Computed values

[PBE0-D3(BJ)] gas-phase reaction Li(iPr-fmd) → Li + iPr-fmd, iPr-fmd: N,N'-diisopropylformamidinato: interatomic distance from lithium to the nitrogen atom of the leaving ligand in the reactant = 1.886 Å, summed Wiberg-Mayer bond order to the departing ligand = 0.33, q_Bader(LG), reactant (LG = leaving group) = -0.91 e, electronic dissociation energy with fragments kept at their geometries in the reactant = 375 kJ mol⁻¹
[PBEsol (partly with r2SCAN force constants) + T-matrix and Boltzmann transport] rutile GeO2 (space group P42/mnm), N on O's site, charge -1, no free-carrier scattering, 1e20 defects/cm³ (remark: the same calculation in r2SCAN missed its lab check on dopants that give free carriers; the defect's scattering is probably a little low): κL (⊥ c, 300 K) = 35.6 W/(m·K), phonon thermal conductivity parallel to the c-axis at T = 300 K = 57.9 W/(m·K)
[PBE0-D3(BJ)//ωB97X-D3(BJ)] I atom loss from gaseous GeHI to form GeH (remark: not checked against measurements): D_0 = 2.88 eV
[r2SCAN+rVV10] cubic AlSb (aluminum antimonide) (space group #216), Zn_i center: Bader charge of the Zn atom in charge state +2 = 0.22 e, Bader charge of the Zn atom in charge state +1 = 0.10 e, Bader charge of the Zn atom in charge state 0 = -0.26 e
[r2SCAN with semicore states] InGaZnO4 (amorphous, quench rate = 270 K/ps), O atom (bonded to 1 In, 1 Ga and 1 Zn at 1.82 to 2.02 Å), pristine, quenched model 6 (remark: such values missed their lab check; a learned potential made the glass): nuclear quadrupole coupling constant C_Q of ¹⁷O = 5.57 MHz
[rev-vdW-DF2] the reaction Al(N(CH3)2)2(acac)* → Al(N(CH3)2)2* + acac* on Al/Co-terminated CoAl(110), acac: acetylacetonate (remark: this method puts whole depositions too far uphill): ΔrE for separately adsorbed species = 0.39 eV
[r2SCAN] O at the coincidence interface of Cu(111) with O-terminated α-quartz SiO2(0001), one impurity atom per 0.66 nm², near-coincidence match of 4:1 surface cells, in-plane rotation 0°, misfit accommodated by straining SiO2 2.8% and 2.8% (remark: not checked against measurements; an idealized interface, with no sites tried inside the SiO2; the conductor would break within itself first; the bare oxygen-rich face may have a lower form): free-surface segregation energy from an interstitial site in bulk Cu (negative if bound), solute on the Cu fracture surface = -2.45 eV
[r2SCAN-D4/SMD//B3LYP-D4 with no outer waters] substitution of C3H3N2⁻ for H2O in aqueous [Au(H2O)4]³⁺ to form [Au(C3H4N2)(OH)(H2O)2]²⁺, ligand, in any protonation state: imidazole (remark: the same calculation in ωB97M-V/SMD missed its lab check; the method's mean absolute error on like measurements is 8.8 log units): log K for binding at 25 °C = 56.0
[PBE0-D3(BJ) on r2SCAN+rVV10 geometries] amorphous MgAl2O4 network, reaction Mg-O + H2O → Mg-OH + H-O of one molecule with one Mg-O bond, average of 3 typical bonds (remark: barely checked against measurements; a learned potential made the glass; probably about 0.2 eV too low, to judge by coupled cluster on molecules; the search is unsure in glasses with a metal; at some sites the attacked bond doesn't fully break): saddle-point energy (isolated molecule + pristine glass taken as zero) = 1.01 eV
[B3LYP-D4/C-PCM] first intermediate in the aqueous cleavage of the Si-Ge bond of Si(OSiH3)2(GeH3)-GeH3 (a cluster model of SiGe under its native oxide) by F⁻, 3 further explicit waters, etchant at 1 mol/L, associative path; at this point: adduct: Si-Ge bond distance (bond to the leaving group) = 2.407 Å, interatomic distance between Si and F in the new bond = 1.826 Å, angle of the new bond relative to the bond to the leaving group = 88 °
[one-shot HSE06 on r2SCAN+rVV10 orbitals and geometries] free-standing HfO2 slab (parent phase: tetragonal P42/nmc, orientation: (001), cation layers: 4), orientation given in the axes of a 3.6 × 3.6 × 5.2 Å cell, both faces clean (remark: this method missed its lab check; it may have no barrier to the lower form; only metastable; the k-mesh can miss a band edge): ionization energy from the bulk VBM averaged over both surfaces = 8.90 eV
[r2SCAN+rVV10] clean TiN(100) surface, reaction Mo(PhEt)2 → C16H19Mo* + H* (by C-H scission, on the surface's metal atoms; Mo(PhEt)2 = bis(ethylbenzene)molybdenum) at a full inhibitor layer of bis(dimethylamino)dimethylsilane (bound by SiMe2(NMe2)2 → SiC4H12N* + C2H6N*; 1.1 per nm²), A = 1.78 nm² per cell (remark: not checked against measurements): reaction barrier from the adsorbed state = 1.88 eV
[r2SCAN on r2SCAN+rVV10 geometries] a free-standing (111) film of 5 cation layers cut from cubic (fluorite, Fm-3m) CeO2, with 3 H2O taken up on each face per 51 Å² cell (remark: not checked against measurements): energy relative to the bulk cubic (fluorite, Fm-3m) phase and free H2O at 0 K = 63.3 meV per cation
[rev-vdW-DF2//r2SCAN+rVV10] otherwise H-terminated Si(001)-(2×1) with rebonded SB steps, reaction Si2H6(g) → Si2H5* + H* (dissociative adsorption) at two neighbouring rebonded atoms at a step's foot (bare Ge and bare Ge), A = 4.73 nm² per surface cell (remark: not checked against measurements): E_ads before reaction (negative = bound) = -0.61 eV, E(product) − E(separated reactants) = -1.95 eV
[ωB97X-D3(BJ)] gaseous TaF4(SMe)⁺, doublet, cation of: tetrafluoro(methanethiolato)tantalum: central atom–ligand distance d(Ta–F) = 1.829 Å, interatomic distance d(Ta-S) = 2.659 Å, smallest fluorine–tantalum–fluorine angle = 98 °, largest F–Ta–F bond angle = 119 °, θ_min(F–Ta–S) = 81 °, maximum F-Ta-S angle = 180 °
[DD-RSH-CAM] orthorhombic YF3, Sn_Y center (remark: the host's gap may be too wide; this method missed its lab check): (+/-) CTL above the VBM = 7.38 eV, (+/-) CTL below the CBM = 6.19 eV
[ωB97M-V//ωB97X-D3(BJ)] gaseous NiCpH, name: (cyclopentadienyl)hydridonickel (remark: not checked against measurements; the double hybrid and the other functionals disagree): electron affinity (vertical) = 1.05 eV, EA (adiabatic) = 1.29 eV
[transition-state theory on RPBE//r2SCAN+rVV10] clean AlAs(110) surface, reaction Bi (adatom) + As (top layer) → Bi (top layer) + As (adatom) (an adatom's exchange into the top layer), A = 1.36 nm² per surface cell (remark: not checked against measurements; a lower path may exist): log10 of the rate coefficient for crossing the barrier, in s⁻¹, at 400 °C = 0.4, log10 of the rate coefficient for crossing the barrier, in s⁻¹, at 550 °C = 2.6, log10 of the rate coefficient for crossing the barrier, in s⁻¹, at 700 °C = 4.1
[HISS + transition-state theory with r2SCAN prefactors] interstitial H in amorphous In-Ga-Zn oxide (In:Ga:Zn = 4:2:3), 168-atom sample no. 4 (remark: a learned potential made the glass; the activation energy is too high, to judge by measurements): Ea(D) of the defect (q = +1, 100–400 °C) = 1.77 eV, log10 of the diffusion pre-exponential factor D0 in cm²/s, charge state +1, 100 to 400 °C = -0.7
[transition-state theory on RPBE] a single Mo adatom on Co(0001) with Bi in a quarter of its top layer (remark: not checked against measurements; the adatom is metastable, as it's lower once it enters or rearranges the surface; the added element's arrangement is assumed; the prefactor is assumed, and may be tenfold off): exchange rate per path with a surface atom at 25 °C = 2.4e+07 s⁻¹, exchange rate per path with a surface atom at 100 °C = 2.4e+08 s⁻¹, exchange rate per path with a surface atom at 250 °C = 3.3e+09 s⁻¹, exchange rate per path with a surface atom at 400 °C = 1.4e+10 s⁻¹
[RPBE//rev-vdW-DF2] RuCp2 adsorbed on Ru(0001) precovered with 1.9 (Cp) per nm², in-plane cell area 1.59 nm² (remark: the same calculation in rev-vdW-DF2 missed its lab check on clean surfaces): surface binding energy of the adsorbate, Eb (negative if bound) = 0.36 eV
[r2SCAN with HSE06 band edges] rutile SnO2 (space group #136), Mo_i center (remark: a lower state may be missing; less sure for a partly filled d or f shell; an unsure finite-size correction; the host's gap may be too narrow): (3+/2+) CTL above the VBM = 2.44 eV, (3+/2+) CTL below the CBM = 0.41 eV
[rev-vdW-DF2] overlayer of SiH3 on the Si-terminated hexagonal MoSi2(10-11) surface, in-plane cell area 1.07 nm² (remark: the surface itself rearranges; at best metastable in rev-vdW-DF2): φ (coverage 7.5 nm⁻²) = 4.70 eV, mean Bader charge per adsorbate at 7.5 per nm² = 0.01 e, φ (coverage 8.4 nm⁻²) = 4.63 eV, mean Bader charge per adsorbate at 8.4 per nm² = -0.02 e
[r2SCAN+rVV10] Mo(110) (clean surface), reaction Mo(CO)6 → Mo(CO)5* + CO* at a full inhibitor layer of butanethiol (bound by BuSH → C4H9S* + ½ H2; 5.9 per nm²), less one molecule per cell,, A = 1.54 nm² per cell (remark: not checked against measurements; a higher saddle may lie on the way; from a constrained structure, not a true saddle; the inhibitors move aside, over an unknown barrier): apparent activation energy relative to the separated reactants = -1.60 eV, ETS(inhibited) − ETS(uninhibited), each at its best site = 3.71 eV